Computed values

Compound & Symmetry & Case & Theory & Remark & Result \\
\hline
clean NiSi(010) (Pnma setting, b the shortest axis) & - & surface Ni atom (bonded to 5 Si, and to Zn of the adsorbate; 0.1 Å below the adsorbate-free surface's top heavy atom) beside intact adsorbed ZnEt2, θ = 0.44 nm⁻² & r²SCAN on r²SCAN+rVV10 geometries & the thin slab distorts; the surface is metastable, as it has a lower form; at best metastable, as a reacted form is lower & ground-state partial charge on Ni from Bader analysis -0.34 e; Bader charge on Ni in the core-hole state, including the charge of the hole 0.02 e \\
hydroxylated α-cristobalite SiO$_{2}$(101) (single silanols, 4.9 OH/nm²) & - & reaction O-Ti(OEt)3* + H → O-Ti(OEt)2* + EtOH (ligand's removal by a hydrogen atom; following O-H* + Ti(OEt)4 → O-Ti(OEt)3* + EtOH; the grafted Ti is bonded to one O of the surface), lateral cell size 1.63 nm² & transition-state theory on HSE06-D3(BJ)//r²SCAN+rVV10 & not checked against measurements & base-10 logarithm of the forward reaction rate (s⁻¹ per vacant site) for the gaseous reactant at 1 Torr and 100 °C 0.3; base-10 logarithm of the forward reaction rate (s⁻¹ per vacant site) for the gaseous reactant at 1 Torr and 200 °C 1.2; base-10 logarithm of the forward reaction rate (s⁻¹ per vacant site) for the gaseous reactant at 1 Torr and 300 °C 1.8; base-10 logarithm of the forward reaction rate (s⁻¹ per vacant site) for the gaseous reactant at 1 Torr and 400 °C 2.2 \\
interstitial oxygen near the interface between amorphous SiO$_{2}$ and monolayer MoS$_{2}$ & - & 0.2 Å into the monolayer MoS2 from interface 1, bonded to 1 S at charge 0, bonded to 1 S at charge -2 & HSE06+D3(BJ) & one site in one model; one charge is only metastable; includes a wider rearrangement of the stack; not converged with the cell's size; a charge may be bound only by the small cell; this method missed its lab check & CTL (-1/-2) referenced to the VBM of single-layer MoS$_{2}$ 2.39 eV; thermodynamic (-1/-2) charge-state transition level below the CB minimum of single-layer MoS$_{2}$ -0.27 eV; trap energy E$_{T}$ − E$_{V}$ for the -1/-2 transition, with respect to the a-SiO$_{2}$ valence band 5.08 eV; CTL (-1/-2) depth below the a-SiO$_{2}$ CBM 2.39 eV \\
C vacancy near the interface of a SiO$_{2}$ layer on 4H-SiC(11$\bar{2}$0) & - & 0.7 Å past interface 1 into 4H-SiC, position bonded to 4 silicon atoms & HISS & one site in one model; the defect moves or rebonds away from this site; includes a wider rearrangement of the stack; not converged with the cell's size; the same calculation in HSE06 missed its lab check & disproportionation energy U_eff for 2 D^q → D^(q+1) + D^(q−1), q = +1 0.50 eV \\
a-In–Ga–Zn–O with cation ratio In:Ga:Zn = 1:1:2 & - & Ga atom (bonded to 4 O; 3.05 Å from the defect) at interstitial H (charge -1; as a hydroxyl; nearest metals Ga at 2.3 Å, Zn at 2.4 Å, In at 3.0 Å, Ga at 3.1 Å and In at 3.1 Å) & HSE06 on r²SCAN geometries & such values missed their lab check; a learned potential made the glass; it may ionize in a larger cell; metals trap two of the electrons, and in HSE06 such forms are almost never as stable as charge +1; the sign means little, as η is near 1 & C_Q (e²qQ/h) of ⁷¹Ga -14.5 MHz \\
indium diffusing through bulk rhodium & - & - & RPBE & the same calculation in r2SCAN missed its lab check & E(substitutional In) − E(most stable In state there) 0.00 eV; relative stability of the In_Rh–V_Rh pair (energy above the most stable In state there) 1.43 eV \\
pristine (0001) facet of h-La$_{2}$O$_{3}$ & - & reaction La* + Htfac(g) → La(tfac)* + H* (on O) (tfac = trifluoroacetylacetonate) at a top La atom (originally bonded to 6 O), A = 1.20 nm² per surface cell & HSE06-D3(BJ)//r²SCAN+rVV10 & not checked against measurements & energy of reaction for ligand uptake -2.20 eV \\
amorphous InGaZnO4 of low density (5.53 g/cm³) & - & O atom (bonded to 2 In, 1 Ga and 1 Zn; 3.95 Å from the defect) at an O vacancy with one H 2.5 Å away (charge -1; as H on metal; the missing O was bonded to 4 In; the metals nearest to the vacant site are In at 1.9 Å, In at 2.0 Å, In at 2.5 Å, In at 2.7 Å and Ga at 3.6 Å) & r2SCAN meta-GGA & not checked against measurements; a learned potential made the glass; metals trap two of the electrons, and in HSE06 such forms are almost never as stable as charge +1; includes a lasting rearrangement of the glass; without the cell's charged background, about 0.2 eV higher per unit of positive charge; with the core hole its sign may differ & initial-state contribution to the O 1s binding energy shift from the average over O atoms in the defect-free film 0.01 eV; O 1s binding energy shift without final-state effects, relative to the same atom in the absence of the defect -0.03 eV \\
AlI$_{3}$* → AlI$_{2}$* + I* on Al-terminated Al$_{3}$Ti(110) with 17.1 Al/nm² preadsorbed & - & lateral cell area: 1.4 nm² & harmonic transition-state theory on rev-vdW-DF2 & this method missed its lab check on clean surfaces' barriers; the surface itself rearranges; may be too fast, as any rise to the separated fragments isn't counted & log10(k$_{f}$/s⁻¹) at 200 °C 12.8; log10(k$_{f}$/s⁻¹) at 300 °C 12.8; log10(k$_{f}$/s⁻¹) at 400 °C 12.8 \\
a-ZrO$_{2}$-coated a-Al$_{2}$O$_{3}$ & - & O atom (bonded to 2 Al at 1.80 to 2.07 Å and 1 Zr at 2.07 Å; 3.0 Å from the defect's centre; 0.9 Å into the amorphous Al2O3 from the interface) at interstitial H (charge -1; 3.1 Å into the amorphous Al2O3 from the interface) in a stack & HSE06 hybrid DFT & one small model of the interface; includes a wider rearrangement of the stack & oxygen partial atomic charge (IAO scheme, ground state) -0.83 e \\
hydroxyl-terminated α-Al$_{2}$O$_{3}$(0001) at a bridging OH coverage of 15.3 nm⁻² & - & Ru atom (in a molecule with no bond to the surface; bonded to 10 C) of intact adsorbed (benzene)(1,3-cyclohexadiene)ruthenium, θ = 0.73 nm⁻² & HSE06 ΔSCF on r²SCAN+rVV10 geometries & not checked against measurements; less sure for a transition metal in a compound & core-level Ru 3d5/2 binding-energy shift (relative to Ru bonded to 10 C in gaseous Ru(C6H6)(chd)) -0.93 eV \\
reactant-complex minimum on the gas-phase potential energy surface for the oxidative addition IrCl(CO)$_{2}$ + CH$_{4}$ → IrH(CH$_{3}$)Cl(CO)$_{2}$ & - & total electron spin 0 & ωB97X-D3(BJ) & - & entropy relative to the separated reactants at 298 K and 1 bar -136.9 J/(mol K); r_Ir–H (extra reactant–reactant bond) 2.09 angstrom; order of the additional iridium-hydrogen bond between the two reacting species from Mayer analysis 0.13; net charge of the first reactant fragment from Hirshfeld population analysis -0.16 e \\
the aqueous conversion of [MoO3(C6H5O3)(H2O)]⁻ (distorted octahedral, singlet, ligand bound by 1 carbonyl O and 1 phenolic O) to [MoO3(C6H5O3)]⁻ (trigonal bipyramidal, singlet, ligand bound by 1 carbonyl O and 1 phenolic O) & - & balanced by liquid water; ligand, in any protonation state: maltolate & ωB97M-V/SMD//B3LYP-D4 with no outer waters & not checked against measurements & standard Gibbs energy difference (products − reactants) at 25 °C -10.6 kJ mol⁻¹ \\
WO$_{3}$(001) (monoclinic, initially bare) after O → S substitution at 3.7 nm⁻² & - & A = 1.08 nm² per surface cell & r²SCAN+rVV10 & from a provisional projection & mean S-W ICOHP for added S bonded to 1 W -8.45 eV; avg. S-W bond order from ICOBI, added S on 1 W 2.00 \\
C-type Sc$_{2}$O$_{3}$ & - & (N$_{O}$ + Al$_{Sc}$) complex, charge +4, C1 symmetry, atom: the defect's Al, with 3 O, 1 N and 2 Sc as neighbours & r2SCAN meta-GGA & - & Einstein frequency along the stiffest axis (all other atoms fixed) 625 cm⁻¹; single-atom vibrational frequency along the axis of intermediate stiffness with all other atoms frozen 562 cm⁻¹; single-atom vibrational frequency in the softest direction with all other atoms frozen 442 cm⁻¹ \\
luzonite Ga3AlAs4 & P-43m & Sn on Ga's site, an ordered alloy & DD-RSH-CAM & a less sure level; may be too deep; this method missed its lab check & (0/+1) defect level above the top of the valence band 1.87 eV; (0/+1) defect level below the bottom of the conduction band 0.02 eV \\
the gas-phase ion-pair formation e⁻ + Rh(NMe2)2 → Rh(NMe2)⁻ + NMe2⁺ (rearranged) + e⁻ & - & - & r²SCAN-D4//ωB97X-D3(BJ) & not checked against measurements & E$_{th}$ (thermochemical, 0 K) 7.97 eV \\
CoAl & Pm$\bar{3}$m & Br trapped at a vacancy of Al, Br coordinated by 8 Co and 6 Al & PBEsol on rescaled r²SCAN geometries & not checked against measurements; run without spin, though r2SCAN would give the crystal moments; the small cell strains the interstitial, raising its energy & ZPE-uncorrected E$_{bind}$(Br_i–vacancy) with attraction taken as positive 7.53 eV; energy released when the vacancy captures an interstitial Br atom (positive if exothermic, with r²SCAN zero-point correction) 7.57 eV \\
clean (001) face of HfO$_{2}$ in the monoclinic phase & - & surface Hf atom (bonded to 6 O, and to C of the adsorbate; 1.2 Å below the adsorbate-free surface's top heavy atom) beside intact adsorbed CO, θ = 0.95 nm⁻² & HSE06 ΔSCF on r²SCAN+rVV10 geometries & its lab check passed, but had no case like this; the surface is metastable, as it has a lower form; its calibration, in a metal, may not carry over; a bond of the surface opens; less sure for a transition metal in a compound & Hf 4f7/2 binding energy (referenced to the vacuum level of the adsorbate-free surface, calibrated to one measured line) 21.84 eV \\
otherwise H-covered Si(110) & - & band of the symmetric B-Cl stretch of Cl bonded to B (mixed with the motion of the slab's own bonds; Si-B stretch of B bonded to two Cl and Si; the lower in wavenumber of 2 such; one mode per cell) at the reacting site after the step BCl3(g) → BCl2* + Cl* (at two bonded surface atoms (bare Si and bare Si)), 1.3 nm² cell & r²SCAN+rVV10 & the product may have lower forms; less sure, as it couples to atoms that were held & relative weight of the specified vibration in the band 30 % \\
perovskite modification of KTaO$_{3}$ & - & (111) film at 0% biaxial strain, space group Pm-3m, pseudocubic axes a ≤ b ≤ c, single domain at 0 K and fixed strain & DFT-LDA & the same calculation in r2SCAN+rVV10 missed its lab check; the soft mode is very sensitive to the pseudopotentials & minimum principal static relative permittivity 157; intermediate principal static relative permittivity 160; largest principal zero-frequency dielectric constant 160 \\
ScAl & Pm-3m & Cr migration by the vacancy mechanism, on Al's site, paired with a vacancy of Al & PBEsol on r²SCAN geometries & not checked against measurements; the whole cell distorts, so it may depend on the cell's size; an upper bound; activation energies built on it missed their lab check & 3D migration barrier 2.66 eV; maximum saddle-point energy of the dopant-moving jumps, with the lowest dopant–vacancy pair as zero 1.73 eV \\
gaseous Cr(C6H6)(CO)3 & - & name: (benzene)tricarbonylchromium & G0W0@ωB97X-D3(BJ)//ωB97X-D3(BJ) & not checked against measurements & binding energy of occupied level 7, counted from the highest, with levels of like energy grouped 15.0 eV; binding energy of occupied level 8, counted from the highest, with levels of like energy grouped 15.4 eV; binding energy of occupied level 9, counted from the highest, with levels of like energy grouped 15.7 eV; binding energy of occupied level 10, counted from the highest, with levels of like energy grouped 15.8 eV; binding energy of occupied level 11, counted from the highest, with levels of like energy grouped 16.7 eV; binding energy of occupied level 12, counted from the highest, with levels of like energy grouped 17.8 eV \\
gaseous IrCp(C4H6) & - & name: (butadiene)(cyclopentadienyl)iridium & binary-encounter-Bethe (BEB) theory on G0W0 levels//ωB97X-D3(BJ) & not checked against measurements & ionization rate constant K$_{iz}$ for Maxwellian electrons at T$_{e}$ = 2 eV 2e-15 m³/s; ionization rate constant K$_{iz}$ for Maxwellian electrons at T$_{e}$ = 3 eV 1.2e-14 m³/s; ionization rate constant K$_{iz}$ for Maxwellian electrons at T$_{e}$ = 5 eV 5.8e-14 m³/s; ionization rate constant K$_{iz}$ for Maxwellian electrons at T$_{e}$ = 10 eV 2.5e-13 m³/s \\
the reaction CH3CH2C(O)CHCCCH* + O* → CH2CH2C(O)CHCCCH* + OH* on Ir(100) & - & - & rev-vdW-DF2 & a lower path, on which other bonds change too, may exist & transition-state C–H bond length for the bond being broken 1.41 angstrom; H-O separation at the saddle point for the nascent bond 1.36 angstrom; ν$_{imag}$ of the transition state (magnitude, slab frozen) 1522 cm⁻¹; net adsorbate charge at the transition state from Bader analysis -1.41 e; ΔZPE‡ (forward) -0.14 eV \\
bilayer of GaSe-type Ga2SeTe (Se-Ga-Ga-Te from the bottom) in AbbA CaaC stacking & - & site order: bottom to top, uppercase = anion & rev-vdW-DF2 & not checked against measurements & VB edge position relative to E$_{vac}$ on the upper side -4.969 eV; E$_{C}$ − E$_{vac}$,top -4.163 eV \\
ordered In$_{0.5}$Ga$_{0.5}$As & - & recoiling Ga atom, ZB with CuAu ordering, 4 As nearest neighbours, 144-atom cell, 0 K, PKA direction [-0.41 -1 -0.02], 41° off the nearest-neighbour bond, straight-line miss distance 1.3 Å at the As atom 4.7 Å ahead, single run at 24.8 eV & PBEsol on r²SCAN geometries & not checked against measurements & excess potential energy ΔE$_{pot}$ over the pristine lattice at the trajectory's highest-energy snapshot 16.04 eV \\
an O vacancy near the interface of amorphous Al2O3 on bixbyite In2O3(001) & - & 3.1 Å into the amorphous Al2O3 from interface 2, at a site bonded to 3 Al & r2SCAN meta-GGA & one site in one model; shallow levels aren't counted; a lower structure may be missing & stable charge state across the band gap of bixbyite In$_{2}$O$_{3}$ 2 e \\
tungsten thermal ALD on W(110), precursor W(CH$_{3}$)$_{6}$, second reactant O$_{2}$, third reactant NH$_{3}$ & - & doses: 10 Pa for 2 s then 100 Pa for 10 s then 100 Pa for 10 s, with 5 s purges & a mean-field microkinetic model on r²SCAN+rVV10//rev-vdW-DF2 (worse than guessing on published processes) & this model missed its lab check; the model has no sink for the precursor's carbon, so any that stays limits growth; saturation is unsure, as dense layers rebuild the surface; self-limited growth, with solid W17O47 favoured & net W deposition per ALD cycle at 100 °C 2.2 atoms/nm²; net W deposition per ALD cycle at 200 °C 2.2 atoms/nm² \\
Co & Fm$\bar{3}$m & adsorbed atomic Cl on the (111) surface, vicinal (332) face without reconstruction, 11.3 Å terraces separated by close-packed B ledges (triangular microfacets), one Cl per 7.3 Å of ledge, occupying an hcp hollow at the centre of the terrace and bonding to 3 terrace Co & RPBE on rescaled PBEsol geometries & - & Cl site moment, m(Cl) 0.1 μ_B \\
the reaction AlCl3* → AlCl2* + Cl* on Al-terminated θ-CuAl2(001) precovered with 2.2 Me-amd per nm² & - & 1.83 nm² cell, Me-amd: N,N'-dimethylacetamidinate & rev-vdW-DF2 & the layer has a lower arrangement that the search missed; the saddle has no imaginary mode on a rigid slab; the layer rearranges into a lower form than its reference & transition-state Al–Cl bond length for the bond being broken 2.67 angstrom; net adsorbate charge at the transition state from Bader analysis -1.18 e; ΔZPE‡ (forward) -0.02 eV \\
a-In–Ga–Zn–O with cation ratio In:Ga:Zn = 1:4:1 & - & Zn atom (bonded to 4 O at 1.92 to 2.24 Å), pristine, quenched model 6 & r2SCAN meta-GGA & such values missed their lab check; a learned potential made the glass & ⁶⁷Zn quadrupole coupling constant (C_Q) 47.6 MHz; electric field gradient asymmetry parameter 0.55 \\